Computed values

Ti2Ta2Ru3Cu (space group No. 160), (11-20) surface plane, 10.9 Å slab by r2SCAN+D3(BJ)-ATM => mean density of states in a window of roughly ±0.2 eV centred on E_F 0.549 states/eV per atom
WSnS4 (space group No. 59), freestanding sheet, 2-layer slab by r2SCAN+rVV10+SOC => mean density of states in a window of roughly ±0.2 eV centred on E_F 0.257 states/eV per atom
ordered TiIn0.5Al0.5 (space group No. 123) by v2-sregTM => mean density of states in a window of roughly ±0.2 eV centred on E_F 0.815 states/eV per atom, avg. Fermi velocity v_F 3.139 10⁵ m/s
Ag8In2Sn (space group No. 12), (110) surface plane, 8.1 Å slab by r2SCAN+D3(BJ) => mean density of states in a window of roughly ±0.2 eV centred on E_F 0.317 states/eV per atom
Ta2Ru3Al (space group P4/mmm), (101) surface, 11.8 Å film by BEEF-vdW => mean density of states in a window of roughly ±0.2 eV centred on E_F 0.611 states/eV per atom
MoCr8 (space group I4/mmm), (101) surface, 8.1 Å film by DFT (LDA) => mean density of states in a window of roughly ±0.2 eV centred on E_F 1.090 states/eV per atom
MgLa2Ga2, thin (100)-oriented layer, ~8 Å thick, indexed on the ordered crystal's axes, outermost Ga replaced by Si by DFT-r2SCAN => mean density of states in a window of roughly ±0.2 eV centred on E_F 0.632 states/eV per atom
Hf2CSn (space group No. 160), (11-20) surface plane, 6.6 Å slab by DFT-PBEsol => mean density of states in a window of roughly ±0.2 eV centred on E_F 0.753 states/eV per atom
CoPd4Al5 (space group No. 123), (110) surface plane, 4.2 Å slab by HISS => mean density of states in a window of roughly ±0.2 eV centred on E_F 0.241 states/eV per atom, spin polarization P close to the Fermi level 2.45 %, largest local spin magnetic moment μ_spin 1.827 Bohr magnetons
TaNbVW, thin (110)-oriented layer, thickness ≈ 11 Å, Ti substituted for the outermost Nb by HSE12s => mean density of states in a window of roughly ±0.2 eV centred on E_F 1.100 states/eV per atom
ordered MgIn0.8Al0.2 (space group No. 123) by DFT-PBEsol => mean density of states in a window of roughly ±0.2 eV centred on E_F 0.374 states/eV per atom
MoNiAu2 (space group No. 99) by DFT-r2SCAN => mean density of states in a window of roughly ±0.2 eV centred on E_F 0.679 states/eV per atom, avg. Fermi velocity v_F 3.973 10⁵ m/s
MgScPtAu (space group No. 216) by r2SCAN+SOC => mean density of states in a window of roughly ±0.2 eV centred on E_F 0.445 states/eV per atom, avg. Fermi velocity v_F 7.780 10⁵ m/s
Hf2VC3 (space group I4/mmm) by HSE12s+SOC => mean density of states in a window of roughly ±0.2 eV centred on E_F 0.271 states/eV per atom
ZrVAg (space group P4/nmm), (101) surface, 11.8 Å film by DFT-PBEsol => mean density of states in a window of roughly ±0.2 eV centred on E_F 1.043 states/eV per atom
Zr2NbAu (space group No. 123), (110) surface plane, 9.7 Å slab by DFT (LDA) => mean density of states in a window of roughly ±0.2 eV centred on E_F 1.259 states/eV per atom
Nb2WS5Se (space group Cm), sheet, 2 layers by rVV10 => mean density of states in a window of roughly ±0.2 eV centred on E_F 0.685 states/eV per atom
Mg3Y3PdCu2 (space group No. 189), (10-10) surface plane, 19.2 Å slab by v2-sregTM => mean density of states in a window of roughly ±0.2 eV centred on E_F 0.985 states/eV per atom
Ta4Co5 (space group I4/mmm), (100) surface, 8.0 Å film by DFT-HSE06 => mean density of states in a window of roughly ±0.2 eV centred on E_F 0.529 states/eV per atom
beta′-TiCu4, (100) surface plane, 11.6 Å slab by DFT-HSE06 => mean density of states in a window of roughly ±0.2 eV centred on E_F 0.354 states/eV per atom
Cu2GeSSe2 (space group No. 44) by DFT-PBEsol => mean density of states in a window of roughly ±0.2 eV centred on E_F 0.184 states/eV per atom, polycrystalline shear modulus in the Voigt-Reuss-Hill approximation 28.84 GPa, aggregate Young's modulus Y (VRH) 76.66 GPa, ν_VRH 0.329, longitudinal wave velocity of the polycrystalline aggregate 4.588 km/s, transverse sound velocity v_t of the polycrystalline aggregate 2.316 km/s
Hf6GaBi2 (space group P-62m) by TASK => mean density of states in a window of roughly ±0.2 eV centred on E_F 0.264 states/eV per atom
Ni5Si2 (space group No. 66), (110) surface plane, 10.0 Å slab by r2SCAN+rVV10 => mean density of states in a window of roughly ±0.2 eV centred on E_F 0.678 states/eV per atom
Pt5Cu (space group No. 12), (110) surface plane, 8.0 Å slab by DFT-r2SCAN => mean density of states in a window of roughly ±0.2 eV centred on E_F 1.314 states/eV per atom